| formula | method | remark | zero-frequency dielectric constant |
|---|---|---|---|
| GeSbS glass (atomic ratio Ge:Sb:S = 9:13:78) | r2SCAN | a learned potential made the glass | 8.318 |
| GeSiSe glass (atomic ratio Ge:Si:Se = 40:13:47) | r2SCAN | a learned potential made the glass | 15.577 |